Computed values

NaTaO3 in R3c, No. 161 by HSE06 hybrid DFT => calculated band gap 4.4 eV; vs measured: NaTaO3 (perovskite): band gap = 4.0 eV (approximate value)
LaSbO4 in P21/c by r2SCAN+rVV10 => cell volume per atom 15 Å³/atom
BiCu4Rh3(SO4)8 in C2/m, No. 12 by HSE06 hybrid DFT => calculated band gap 1.7 eV
Al26BP27 in F-43m by B3LYP => calculated band gap 2.9 eV
ZrSnO4 in Cmmm, No. 65, (100) face by G0W0 from r2SCAN, with the vacuum from r2SCAN => one-shot GW electron affinity at the most stable facet 4.52 eV, G0W0 ionization potential of the most stable surface 8.88 eV
Ag3BiSe4 in P21/c, No. 14 by r2SCANh => calculated band gap 0.7 eV
NiGa2O4 in Imma, (110) surface by HSE06, as a correction to r2SCAN+U+rVV10 => HSE06 depth of the valence band maximum below the vacuum level 6.62 eV, electron affinity (EA) from the HSE06 hybrid functional 3.47 eV
Ca3Sn2O7 in Cmc21 by r2SCAN meta-GGA => D_calc 4.99 g/cm3, formation energy with respect to competing phases 25 meV/atom, crystal binding energy relative to isolated atoms 5.33 eV/atom
Sc5AsS4 in Immm, No. 71, (010) face by r2SCAN meta-GGA (remark: on (010), N next to Sc, H to As and Sc) => dissociation barrier of adsorbed NH3 (r2SCAN) 1.68 eV, DFT-r2SCAN reaction barrier for NH3 dissociation starting from the free molecule and clean surface 0.75 eV, r²SCAN transition state energy for dissociative chemisorption of NH3 0.748 eV
YNi2Ge2 in I4/mmm, No. 139 by r2SCAN meta-GGA => cell volume per atom 16 Å³/atom
RbPaO3 in Pm-3m by r2SCAN+rVV10 => heat of formation -3.4 eV/atom
YSeS in Immm, No. 71 by r2SCAN meta-GGA => net magnetization 0.0 μ_B/atom
Fe3GaGe2 in P6/mmm, No. 191, double counting: fixed, kelvin: 600 by r2SCAN+DMFT at 600 K with a fixed double counting => share of the density of states projected onto magnetic ions at the poorer gap edge in dynamical mean-field theory (0 if there is no gap or a wide band sets it) 0.00 %
ScRh2Sn2 in P4/nmm, No. 129 by r2SCAN meta-GGA => charge-current spin polarization P_j (majority spin positive) 0.00 %, minimum plasma energy ħω_p over all directions 3.44 eV, max. eigenvalue of the ω_p tensor 4.08 eV, ρλ 15.2 10⁻¹⁶ Ω m², (ρλ)_min (best transport axis) 13.7 10⁻¹⁶ Ω m², ρλ figure of merit along the least favorable axis 19.1 10⁻¹⁶ Ω m²
Ag2ZnSiTeS3 in Cm, No. 8 by r2SCAN+rVV10 => bulk modulus K 64 GPa
β-MoGe2 in I4/mmm, No. 139, (110) face, slab: large by r2SCAN meta-GGA => ΔE_N* (r2SCAN) -0.16 eV, ΔE_O* (r2SCAN) -0.56 eV, nitrogen adsorption energy minus oxygen adsorption energy with the r2SCAN meta-GGA functional 0.401 eV
Hf4In5Al in P4/m, No. 83, (100) face by r2SCAN+rVV10 => surface energy 1.7 J m⁻²
CuAu8 in I4/mmm, No. 139 by r2SCAN meta-GGA => net magnetization 0.0 μ_B/atom
Ba4Nb14O23 in Cmmm, No. 65 by r2SCAN meta-GGA => crystal elongation from the Wulff construction 1.22, flatness of the equilibrium crystal habit 1.26, largest {hkl} Wulff area fraction 26.7 %, weighted surface energy γ̄ (Wulff shape) 1.21 J m⁻², formation energy of a 5-nanometer particle -2.609 eV/atom, Wulff shape sphericity Ψ 0.86
NiCu2 in P-3m1, No. 164, (10-10) face by r2SCAN meta-GGA => work function Φ 4.6 eV
Mg3Al2 in P4132, No. 213, (310) face by r2SCAN meta-GGA => work function Φ 3.8 eV
Ga2AlAsTe3 in Cm, (001) surface by r2SCAN meta-GGA (remark: may be polar) => surface energy 0.5 J m⁻²
B1 MgSe, Ag-for-Mg substitution by r2SCAN, against HSE06's band edges => E_A − E_V 0.89 eV, depth ΔE of the deepest defect level from the closer of E_c and E_v 0.89 eV
chalcopyrite AuInSe2 by r2SCAN+rVV10 => cell volume per atom 27 Å³/atom
Ta4FeSi in P4/mcc, No. 124 by r2SCAN meta-GGA => D_calc 13.99 g/cm3, formation energy with respect to competing phases 43 meV/atom, crystal binding energy relative to isolated atoms 7.17 eV/atom, DOS at the Fermi level 0.69 per eV per atom
AlTaO4 in Pbcn, No. 60 by r2SCAN meta-GGA => rigidity modulus 143 GPa, E 363 GPa
Bi2MgMnO6 in R3, No. 146 by r2SCAN (on a learned potential's structures, which DFT didn't relax again where its forces were small, with any size correction from that potential's own relaxations) (remark: here with no correction for the supercell's size) => migration barrier E_m for 3D O diffusion by the vacancy mechanism 0.72 eV
CaCu3Se3 in R-3, No. 148 by HSE06 hybrid DFT => calculated band gap 0.0 eV
La6WO12 in R-3, No. 148 by the study of doping limits (r2SCAN, against HSE06's band edges) => n-type doping limit below the conduction band minimum 1.02 eV, p-type doping limit relative to the valence band maximum 1.20 eV
beta-Gd2Mo3O12 in P-421m, No. 113, Li at an interstitial site by r2SCAN meta-GGA => relaxation volume of one Li interstitial -27.6 Å³, change in total cell magnetisation on addition of one lithium atom 0.91 μB
Na15Ba12HfAs16 in P1, No. 1 by r2SCAN+rVV10 => rigidity modulus 23 GPa, E 55 GPa
Fe3Ir8 in C2/m, No. 12 by r2SCAN meta-GGA => bulk modulus K 297 GPa